First-principles data

With MACE-MPA-0+D3(BJ) (machine-learned potential), we obtain for Al2GaIn9Se9Te3 in P31m ((0001) biaxial strain, ε_∥ = +2%, ε_⊥ = 0) an energy relative to the unstrained cell of 6.329 meV/atom and a mean in-plane stress, positive in tension of 1.587 GPa.

Calculations on Co3O5Sr2 in C2/m with PBE+U yield a volume of 14.0 Å³/atom.

With PBEsol, we obtain for ordered AlAs0.5Sb0.5 in F-43m a theoretical band gap of 0.45 eV.

Calculations on CuAu-ordered In0.5Ga0.5Sb with LDA yield a volume of 30.7 Å³/atom.

Calculations on W2SiC in P4/mmm with PBE yield an elastic Debye temperature of 346.1 K.

Calculations on ordered MgSe0.75Te0.25 in Cm (biaxial ε_∥ = +3%, (001) plane) with PBEsol yield a lattice constant a of 16.20 Å, a lattice constant b of 4.438 Å, a lattice constant c of 7.297 Å, a density of 3.367 g/cm³, a mean distance to the nearest neighbour of 2.614 Å and a shortest distance from Mg to its first shell of neighbours of 2.588 Å.

With r2SCAN, we obtain for Cd5O6Zn in P-3m1 (at 20 gigapascals) a lattice constant a of 3.168 Å, a lattice constant c of 15.70 Å, a density of 8.805 g/cm³, a mean distance to the nearest neighbour of 2.235 Å, a shortest distance from Zn to its first shell of neighbours of 2.124 Å and a longest distance from Zn to its first shell of neighbours of 2.124 Å.

Calculations on CoFe2Mn in P2/m (biaxial ε_∥ = -1%, (001) plane) with r2SCAN yield a net magnetic moment of 2.57 μB/atom.